Zn2SbFe3O8 in R-3m, no. 166 by HSE06 -> calculated energy band gap 0.00 eV
sodium tin chloride Na2SnCl4 in Cmmm, no. 65, in the unit cell of Na2SnBr4 by DD-RSH-CAM -> calculated energy band gap 5.07 eV